Computed values

InGaZnO4 quenched into the amorphous state at 270 K ps⁻¹, O atom (bonded to 3 In and 1 Zn; 3.22 Å from the defect) at interstitial H (charge -1; as H on metal; nearest metals Zn at 1.7 Å, In at 1.8 Å, Ga at 2.5 Å, Zn at 3.3 Å and Zn at 3.3 Å) by r2SCAN meta-GGA (remark: not checked against measurements; a learned potential made the glass; usually not the lowest form at this charge; without the cell's charged background, about 0.2 eV higher per unit of positive charge; with the core hole its sign may differ) => initial-state chemical shift of the O 1s binding energy from its mean in the defect-free film -0.14 eV, O 1s binding energy shift in the initial-state approximation, relative to the same atom without the defect 0.17 eV
adsorbate-free Mo (110) facet, C atom (bonded to 3 H and Al, and to Mo of the surface; one of 3 alike) of intact adsorbed AlMe3, surface coverage 0.89 nm⁻² by r2SCAN ΔSCF on r2SCAN+rVV10 geometries (remark: not checked against measurements; at best metastable, as a reacted form is lower) => vacuum-referenced C 1s BE shift (adsorbate-free substrate's work function added) from the vapor-phase AlMe3 value for C with bonds to 3 H and Al -1.36 eV, initial-state part of the C 1s shift (relative to C bonded to 3 H and Al in gaseous AlMe3, after adding the adsorbate-free surface's work function) 1.52 eV, final-state (screening) part of the C 1s shift (relative to C bonded to 3 H and Al in gaseous AlMe3, after adding the adsorbate-free surface's work function) -2.88 eV
rutile TiO2 with 2 Ti replaced by Al and 1 oxygen vacancy in a supercell of 8 formula units, (110) film held at 50% of the full epitaxial strain for a RuO2 substrate, most favorable configuration found, Cm (No. 8), ideal rutile coordinate system with a ≤ b by PBEsol on r2SCAN+rVV10 geometries (remark: this method missed its lab check) => ε∞ along a 5.65, relative permittivity at optical frequencies for E ∥ b 5.65, ε^∞_cc 6.50
a-SiO2 (4.1 OH/nm²), SnCl4 adsorbed, 1.45 nm² supercell by transition-state theory on r2SCAN+rVV10 (remark: not checked against measurements; one patch of a glass that a learned potential made; the slab has a lower form) => activation energy of non-dissociative desorption at 250 °C (Arrhenius) 0.59 eV, log10 of the attempt frequency for molecular desorption in s⁻¹ at 250 °C 16.2, base-10 logarithm of the rate constant for desorption of the intact molecule in s⁻¹ at 150 °C 9.2, base-10 logarithm of the rate constant for desorption of the intact molecule in s⁻¹ at 250 °C 10.5, base-10 logarithm of the rate constant for desorption of the intact molecule in s⁻¹ at 350 °C 11.4, base-10 logarithm of the rate constant for desorption of the intact molecule in s⁻¹ at 450 °C 12.1
amorphous Ga2O3 with one O atom replaced by N, O site, first coordination shell in the undefected structure: 3 Ga at 1.84, 1.84, 1.91 Å by r2SCAN meta-GGA (remark: a learned potential made the glass; not checked against measurements, and a related check on crystals missed; a single hole may be bound too weakly; one site in one model; may include the glass's own relaxation) => E_CBM - E(+/0) 2.25 eV, E_CBM - E(0/-) 1.18 eV, E(+/0) - E_VBM 0.20 eV, E(0/-) - E_VBM 1.28 eV
indium-doped Al0.75Sc0.25N, rocksalt phase, doping level 16.7% of cation sites, relaxed lattice parameters and positions (zero stress), one Al28Sc12In8N48 SQS, no configurational averaging by r2SCAN+rVV10 (remark: this method missed its lab check) => relative energy (wurtzite phase = 0) 236.8 meV per formula unit
initially bare anatase TiO2(101), after adsorbing 3.4 HCl per nm², removal of one surface atom as H2O(g), 1.16 nm² cell by RPBE//r2SCAN+rVV10 (remark: not checked against measurements; an upper bound) => ΔE_removal at the most favorable site found, with any ligands drawn from the surface 0.64 eV
BaF2 (111), reaction Ba* + 2 F* + Sn(acac)2(g) → Ba vacancy + BaF(acac)(g) + SnF(acac)(g) at a top Ba atom (originally bonded to 7 F), 1.48 nm² surface cell by ωB97M-V//r2SCAN+rVV10 (remark: r2SCAN+rVV10 missed its lab check on which materials etch) => overall reaction energy, normalized per atom removed 5.67 eV